DFT results

formula; space group; method; result
In4PSb3; Pmm2; r²SCAN; "thermal-conductivity-weighted median phonon mean free path at 300 K from r2SCAN BTE calculations 290.2 nm; fractional four-phonon contribution to the inverse lifetime of heat-carrying phonons at 300 K from Boltzmann transport theory at the r2SCAN level 17.2 %"
BeCd3Te4; I-42m; DD-r2SCANH with spin-orbit coupling; calculated band gap E_g 2.09 eV
Ni8Si; I4/mmm; r²SCAN; V/N 10.4 A^3/atom
Cd2HgO3; R-3m; r²SCAN; LTC in the direction of easiest heat flow at 300 K from the phonon Boltzmann equation at the r2SCAN level 6.96 W m⁻¹ K⁻¹
Ba2Bi2O5; P2_1/c; DD-RSH-CAM with spin-orbit coupling; calculated DD-RSH-CAM minimum direct gap minus fundamental gap 0.10 eV
Ga3Ge2O14Sr3Ta; P321; at 0 K, r2SCAN; "largest clamped electro-optic coefficient 0.73 pm/V; maximum clamped EO figure of merit n³r/ε_r (ε_r in the field direction) 0.39 pm/V; clamped n³r along the optimal direction 4.44 pm/V"
Zr6GaC4; Cmcm; r²SCAN; V/N 15.2 A^3/atom
K2CuTaSe4; Fddd; DD-r2SCANH with spin-orbit coupling; calculated band gap E_g 3.50 eV
GeSTe; P2_1/c; DD-r2SCANH with spin-orbit coupling; energy by which the lowest direct gap exceeds the band gap with the DD-r2SCANH functional 0.22 eV
AgMg2AlTe4; I-42m; HSE; calculated direct gap E_g^dir 2.68 eV
As3BiIn4; P-43m; r2SCAN+rVV10; ΔE_f -0.24 eV atom⁻¹
AlFe4; I4/m; time-dependent r2SCAN; TDDFT principal electron energy-loss peak position 20.9 eV